Q: What does r2SCAN give for half-Heusler ZrRuTe?
A: The density ρ is 8.53 g cm⁻³, the formation energy with respect to competing phases is -53 meV atom⁻¹ and the cohesive energy E_c is 5.58 eV atom⁻¹.

Q: What does r²SCAN+U give for Fe1 Mg1 O7 P2 (space group P-1)?
A: The density ρ is 3.48 g cm⁻³ and the formation energy with respect to competing phases is -3 meV atom⁻¹.

Q: What does r2SCAN give for Nb6CuCd (space group Pm-3)?
A: The density ρ is 8.70 g cm⁻³, the formation energy with respect to competing phases is 137 meV atom⁻¹, the cohesive energy E_c is 5.31 eV atom⁻¹ and the N(E_F) is 1.37 per eV per atom.

Task: estimate the r2SCAN result for Ge3 Mg1 Pt3 Ta1 V1 (space group Cm).
Answer: density ρ 11.03 g cm⁻³, formation energy with respect to competing phases -16 meV atom⁻¹ and cohesive energy E_c 5.40 eV atom⁻¹